Calculated properties

Within r2SCAN+rVV10 on rescaled r2SCAN geometries, interstitial Ar in W [Im-3m] (under 1 bar of Ar, if no compound forms) (remark: not checked against measurements; the small cell strains the interstitial, raising its energy) is found to have a log10 of the solubility in Ar atoms per host atom (100 °C) of -214.3, a log10 of the solubility in Ar atoms per host atom (400 °C) of -121.8 and a log10 of the solubility in Ar atoms per host atom (800 °C) of -78.9.
Within PBEsol on rescaled r2SCAN geometries, the bound vacancy–argon pair in Ta [Im-3m, #229] (exposed to Ar at a partial pressure of 1 bar, vacancy population equilibrated, in the absence of compound formation) (remark: not checked against measurements) is found to have a log10 of the solubility in Ar atoms per host atom (100 °C) of -101.4, a log10 of the solubility in Ar atoms per host atom (400 °C) of -58.7 and a log10 of the solubility in Ar atoms per host atom (800 °C) of -38.8.
An interstitial Ar atom in Si2Zr [Cmcm, #63] (Ar on the Si site with that Si pushed off-site, p(Ar) = 1 bar, provided no compound forms) was studied in PBEsol on rescaled r2SCAN geometries (remark: not checked against measurements), where its log10 of the solubility in Ar atoms per host atom (100 °C) equals -116.7, its log10 of the solubility in Ar atoms per host atom (400 °C) equals -67.6 and its log10 of the solubility in Ar atoms per host atom (800 °C) equals -44.9.
An interstitial Ar atom in MoN [Pnma, #62] (Ar on the N site with that N pushed off-site, p(Ar) = 1 bar, provided no compound forms) was studied in RPBE on rescaled r2SCAN geometries (remark: not checked against measurements; the defect's cell may have distorted, which slightly raises its energy; the small cell strains the interstitial, raising its energy), where its log10 of the solubility in Ar atoms per host atom (100 °C) equals -180.0, its log10 of the solubility in Ar atoms per host atom (400 °C) equals -102.9 and its log10 of the solubility in Ar atoms per host atom (800 °C) equals -67.2.